Simulation summary

According to r2SCAN+U, CaFeTeO6 (space group P312, No. 149) has a bulk elastic modulus of 106 GPa.

At the r2SCAN meta-GGA level, Ca3Rh4Al12 (space group P63/mmc, No. 194) shows a shear modulus of 76.0 GPa, an elastic modulus of 187 GPa, a Poisson coefficient of 0.23, a D_calc of 4.44 g/cm³, a B of 114 GPa and a Ranganathan–Ostoja-Starzewski anisotropy index of 0.06.

According to r2SCAN meta-GGA, LaCuZn2 (space group F-43m, No. 216) has a closest Cu–Zn contact distance of 2.93 Å and a closest La–Zn contact distance of 2.93 Å.

According to r2SCAN meta-GGA, Eu2InSbO7 (space group Imma, No. 74) has a conduction-band density-of-states effective mass of 5.1 m₀, an effective DOS N_c (T = 300 K) of 2.9e+20 cm^-3, a gap to the next-higher conduction band in the same spin channel of 0.08 eV, an energy of the opposite-spin conduction band minimum above the CBM of 2.69 eV, an effective mass of holes of 3.3 m₀ and a hole DOS mass m_dh of 2.6 m₀.

According to r2SCAN+U, Sr3LaFe2O8 (space group Amm2) has an electron effective mass along b of 0.15 m₀ and a m_e* along a of 0.40 m₀.

According to r2SCAN meta-GGA, Zn7Ga4Al (space group P-3m1, No. 164) has an ω_p of 9.93 eV, a root mean square (RMS) electron velocity on the Fermi surface of 14.8 ×10⁵ m/s, an interconnect figure of merit ρλ of 7.72 ×10⁻¹⁶ Ω m², a lowest plasma frequency ω_p of 8.97 eV, a plasma frequency along the direction where it is highest of 10.37 eV and a resistivity–mean free path product along the best axis of 7.05 ×10⁻¹⁶ Ω m².

At the r2SCAN+U level, K5FeO4 (space group Pbca) shows a m_e* along a of 0.51 m₀, an effective electron mass in the c direction of 0.55 m₀ and an electron effective mass along b of 0.56 m₀.

At the r2SCAN meta-GGA level, Y2Mn3FeSi4 (space group P-4m2) shows a shear modulus of 67.7 GPa, an elastic modulus of 165 GPa, a Poisson coefficient of 0.22, a D_calc of 5.19 g/cm³, a B of 96.4 GPa and a Ranganathan–Ostoja-Starzewski anisotropy index of 0.27.

At the r2SCAN+rVV10 level, ordered Mg0.2Cd0.8Se (space group R3m, No. 160) shows a bulk elastic modulus of 53 GPa.

According to r2SCAN meta-GGA, MgTaRuRh (space group F-43m, No. 216) has an imaginary part of the interband dielectric function at 0.5 eV of 56, an imaginary part of the interband dielectric function at 0.75 eV of 47, an imaginary part of the interband dielectric function at 1 eV of 39, an imaginary part of the interband dielectric function at 1.25 eV of 34, an imaginary part of the interband dielectric function at 1.5 eV of 31 and an imaginary part of the interband dielectric function at 2 eV of 20.

At the r2SCAN shifted to the HSE06 gap level, LiBaAlP2 (space group C2/m) shows a theoretical offset of the absorption onset above the band gap of 0.67 eV, an E_onset (direct absorption, α = 10/μm) of 2.76 eV, a direct absorption coefficient at 589 nm of 0.87 per μm and a photovoltaic efficiency limit of a 0.5 μm film from direct optical transitions of 20.6 %.

According to r2SCAN+rVV10 shifted to the HSE06 gap, ordered K0.6Na0.4I (space group Immm, No. 71) has an E_onset (direct absorption, α = 1/μm) of 4.84 eV, a theoretical offset of the absorption onset above the band gap of 0.04 eV, an E_onset (direct absorption, α = 10/μm) of 5.69 eV, a direct absorption coefficient at 589 nm of 0.00 per μm and a photovoltaic efficiency limit of a 0.5 μm film from direct optical transitions of 0.0 %.

At the r2SCAN shifted to the HSE06 gap level, CaYAgS3 (space group Cmcm, No. 63) shows a n_a(589 nm) of 2.63, a refractive index n_b at 589 nm of 2.60 and an index of refraction along c at a wavelength of 589 nm of 2.58.

According to r2SCAN meta-GGA, PtCuGa (space group P3m1, No. 156) has a shear modulus of 39.2 GPa, an elastic modulus of 108 GPa, a Poisson coefficient of 0.37, a D_calc of 13.1 g/cm³, a B of 137 GPa and a Ranganathan–Ostoja-Starzewski anisotropy index of 11.

At the r2SCAN+rVV10 level, RaPb2As2 (space group R-3m, No. 166) shows a magnitude of the As quadrupole coupling constant of 48.6 MHz and a highest As NQR frequency of 24.3 MHz.

At the r2SCAN meta-GGA level, V4FeRu3 (space group Pmmm, No. 47) shows a d ln μ/d ln V of the magnetic moment μ of 4.30 and a B of 227 GPa.